Calculated properties

I-substituted β-Ga$_2$O$_3$ (C2/m, I on O sites, I/(I+O) = 2.78 at.%, 1.6×10²¹ cm⁻³), periodic array of neutral dopants, site beside 3 Ga (1 of them tetrahedral), at the undoped r2SCAN lattice, no spin-orbit coupling by r2SCAN meta-GGA (remark: not checked against measurements; forms that distort the whole host were lower; the valence band edge is ill-defined) -> calculated mean energy of the second-lowest impurity band in the gap (above the valence band edge) 0.73 eV, calculated bottom of the second-lowest impurity band in the gap (above the valence band edge) 0.62 eV, calculated top of the second-lowest impurity band in the gap (above the valence band edge) 0.84 eV, filling of the second-lowest impurity band in the gap 100 %, share on I of the second-lowest impurity band in the gap 42 %, share on I's neighbors of the second-lowest impurity band in the gap 1 %
Se-substituted β-Ga$_2$O$_3$ (C2/m, Se on O sites, Se/(Se+O) = 2.78 at.%, 1.6×10²¹ cm⁻³), periodic array of neutral dopants, site beside 3 Ga (1 of them tetrahedral), at the undoped r2SCAN lattice, no spin-orbit coupling by LAK on r2SCAN geometries (remark: not checked against measurements) -> calculated mean energy of the second-lowest impurity band in the gap (above the valence band edge) 0.78 eV, calculated bottom of the second-lowest impurity band in the gap (above the valence band edge) 0.61 eV, calculated top of the second-lowest impurity band in the gap (above the valence band edge) 0.89 eV, filling of the second-lowest impurity band in the gap 100 %, share on Se of the second-lowest impurity band in the gap 36 %, share on Se's neighbors of the second-lowest impurity band in the gap 8 %
3C-SiC (space group F-43m) doped with 1.8×10²¹ cm⁻³ Sn occupying 3.7% of the C sites, neutral dopants arranged periodically, fixed undoped r2SCAN cell, without spin-orbit interaction by HSE06 on r2SCAN geometries (remark: not checked against measurements; the valence band edge is ill-defined) -> calculated mean energy of the second-lowest impurity band in the gap (above the valence band edge) 1.22 eV, calculated bottom of the second-lowest impurity band in the gap (above the valence band edge) 0.79 eV, calculated top of the second-lowest impurity band in the gap (above the valence band edge) 1.54 eV, filling of the second-lowest impurity band in the gap 100 %, share on Sn of the second-lowest impurity band in the gap 33 %, share on Sn's neighbors of the second-lowest impurity band in the gap 21 %